| Formula | Space group | System | Theory | Remark | low-T effective defect formation energy, E_f^eff, for the on-stoichiometry crystal [eV] |
|---|---|---|---|---|---|
| RhSi | Pnma, orthorhombic | Si vacancy (V_Si) | r2SCAN + dilute-defect thermodynamics | not checked against measurements | 2.15 |
| Al₆Re | Cmcm, orthorhombic | Re vacancy (V_Re) | PBEsol + dilute-defect thermodynamics | not checked against measurements | 1.23 |
| CuAl | C2/m, monoclinic | Cu vacancy (V_Cu), the 4i Cu site whose nearest neighbor is Al at 2.49 Å, cell with β = 125° | r2SCAN + dilute-defect thermodynamics | not checked against measurements | 0.44 |
| W₅Si₃ | I4/mcm, tetragonal | native Si interstitial (Siᵢ) | r2SCAN + dilute-defect thermodynamics | not checked against measurements | 5.48 |
| Al3Sc | Pm-3m | Al vacancy | RPBE + dilute-defect thermodynamics | not checked against measurements | 1.06 |
| Ta₂Si | I4/mcm, tetragonal | antisite Ta on the Si sublattice (Ta_Si) | PBEsol + dilute-defect thermodynamics | not checked against measurements | 3.31 |